Calculated properties

According to WC, Ta₃TiSi₈ (C222) (uniaxial [010] strain of -1.2%) has an average DOS within approximately ±0.4 eV of the Fermi level of 0.311 states/eV per atom, an energy difference ΔE with respect to the unstrained lattice of 2.061 meV atom⁻¹ and a uniaxial stress (tension positive) of -3.852 GPa. According to AM05, AuAlSb4O12 (P2/m) (+1.6% biaxial strain in the (010) plane, other dimensions held) (remark: doubtful) has an average DOS within approximately ±0.4 eV of the Fermi level of 0.100 states/eV per atom. According to DFT-LDA, Ga3Al3NSb5 (P3m1) has an average DOS within approximately ±0.4 eV of the Fermi level of 0.158 states/eV per atom. According to AM05, Be₁₂Pt (I4/mmm) (+2.25% uniaxial deformation along [001], cell otherwise fixed) has an average DOS within approximately ±0.4 eV of the Fermi level of 0.154 states/eV per atom, an energy difference ΔE with respect to the unstrained lattice of 4.095 meV atom⁻¹ and a uniaxial stress (tension positive) of 6.850 GPa. According to DFT (PBE), Hf₄AlN₃ (P6₃/mmc) (+1% (0001) biaxial strain) has an average DOS within approximately ±0.4 eV of the Fermi level of 0.246 states/eV per atom, an energy difference ΔE with respect to the unstrained lattice of 3.042 meV atom⁻¹ and an avg. in-plane stress (+ = tension) of 3.739 GPa. At the DFT-LDA level, MoTa₃O₈ (Cm) (at 6 gigapascals) shows an average DOS within approximately ±0.4 eV of the Fermi level of 0.228 states/eV per atom. According to revTPSS, Ga2AlN2As (P3m1) has an average DOS within approximately ±0.4 eV of the Fermi level of 0.168 states/eV per atom. As measured, MnTe (NiAs type, P63/mmc) has an ordered moment of 5 μB (for Mn). According to PW91, MnTe (Fm3̄m) (alternating spin-up and spin-down (001) planes) has an average DOS within approximately ±0.4 eV of the Fermi level of 0.680 states/eV per atom and a maximum local spin moment of 3.955 μ_B.